Calculated properties

compound; space group; case; method; remark; result
o-hafnium oxide; No. 29; In_Hf defect, charge -2, spin 1/2, about C1 symmetry, nucleus: O with 3 Hf at 2.10 to 2.17 Å and 1 In at 2.26 Å, 2.26 Å from the atom with the most spin; PBEsol on HSE06 geometries; "this charge is never the stable one; the electron may be partly the host's own"; "isotropic ¹⁷O HFCC -76.7 MHz; electron–nuclear dipolar coupling constant T for ¹⁷O (A∥ = A_iso + 2T) -5.22 MHz; ¹⁷O quadrupole coupling constant -0.80 MHz; N↑ − N↓ in the atom's Voronoi cell 0.054 electrons"
hafnium silicate; No. 141; La_Hf–La_Hf complex, charge -1, spin 1/2, about C2h symmetry, nucleus: O with 1 Si at 1.62 Å and 2 Hf at 2.06 to 2.33 Å, 6.27 Å from the atom with the most spin, mean of 2 alike; hybrid DFT (HSE06); -; "isotropic ¹⁷O HFCC -2.81 MHz; electron–nuclear dipolar coupling constant T for ¹⁷O (A∥ = A_iso + 2T) -3.33 MHz; ¹⁷O quadrupole coupling constant -2.80 MHz; EFG asymmetry (Vxx − Vyy)/Vzz 0.80; N↑ − N↓ in the atom's Voronoi cell 0.019 electrons; spin-up minus spin-down p occupation in the atom's PAW sphere 0.017 electrons"
monoclinic zirconia; No. 14; Al_Zr–F_i complex, charge -1, spin 1/2, about C1 symmetry, nucleus: O with 3 Zr at 2.06 to 2.15 Å, 2.49 Å from the atom with the most spin; DD-PBE0 on HSE06 geometries; this charge is never the stable one; "isotropic ¹⁷O HFCC -6.18 MHz; electron–nuclear dipolar coupling constant T for ¹⁷O (A∥ = A_iso + 2T) -6.22 MHz; ¹⁷O quadrupole coupling constant -1.02 MHz; N↑ − N↓ in the atom's Voronoi cell 0.034 electrons"
monoclinic gallium oxide; -; Fe_Ga–Zn_Ga complex, charge 0, spin 2, on the Ga site with 4 O at a mean 1.84 Å and the Ga site with 6 O at a mean 2.00 Å, about C1 symmetry, nucleus: O with 1 Fe at 1.75 Å, 1 Zn at 2.03 Å and 1 Ga at 2.05 Å, 1.75 Å from the atom with the most spin; hybrid DFT (HSE06); -; "isotropic ¹⁷O HFCC -7.23 MHz; electron–nuclear dipolar coupling constant T for ¹⁷O (A∥ = A_iso + 2T) 9.37 MHz; ¹⁷O quadrupole coupling constant -7.12 MHz; EFG asymmetry (Vxx − Vyy)/Vzz 0.55; N↑ − N↓ in the atom's Voronoi cell 0.041 electrons; s-orbital spin population in the atom's PAW sphere 0.003 electrons"
θ-Al2O3; C2/m; F on O's site next to a vacancy of O, charge 0, spin 1/2, on the O site with 3 Al at a mean 1.83 Å and the O site with 3 Al at a mean 1.79 Å, about C1 symmetry, nucleus: O with 4 Al at 1.79 to 2.04 Å, 3.06 Å from the atom with the most spin; PBEsol on HSE06 geometries; -; "isotropic ¹⁷O HFCC -66.4 MHz; electron–nuclear dipolar coupling constant T for ¹⁷O (A∥ = A_iso + 2T) -5.57 MHz; ¹⁷O quadrupole coupling constant -1.17 MHz; N↑ − N↓ in the atom's Voronoi cell 0.053 electrons"
α-quartz silica; No. 154; Os_Si defect, charge -1, spin 3/2, about C2 symmetry, nucleus: O with 1 Si at 1.60 Å and 1 Os at 1.93 Å, 1.93 Å from the atom with the most spin, mean of 2 alike; PBEsol on HSE06 geometries; -; "isotropic ¹⁷O HFCC 0.28 MHz; electron–nuclear dipolar coupling constant T for ¹⁷O (A∥ = A_iso + 2T) 5.01 MHz; ¹⁷O quadrupole coupling constant -3.64 MHz; N↑ − N↓ in the atom's Voronoi cell 0.204 electrons"
periclase (magnesium oxide); -; F_O–Ti_Mg complex, charge 0, spin 3/2, about Cs symmetry, nucleus: O with 5 Mg at 2.05 to 2.11 Å and 1 Ti at 2.23 Å, 2.23 Å from the atom with the most spin; r²SCAN on HSE06 geometries; in a test radical the isotropic part was over 25% off the all-electron value; "isotropic ¹⁷O HFCC -4.19 MHz; electron–nuclear dipolar coupling constant T for ¹⁷O (A∥ = A_iso + 2T) 0.67 MHz"
cubic yttrium oxide; No. 206; Al_Y–Vac_O complex, charge -1, spin 1/2, on the Y site with 6 O at a mean 2.28 Å, about C1 symmetry, nucleus: O with 1 Al at 1.80 Å and 3 Y at 2.30 to 2.39 Å, 4.39 Å from the atom with the most spin; r²SCAN on HSE06 geometries; in a test radical the isotropic part was over 25% off the all-electron value; "isotropic ¹⁷O HFCC -15.5 MHz; electron–nuclear dipolar coupling constant T for ¹⁷O (A∥ = A_iso + 2T) -4.25 MHz"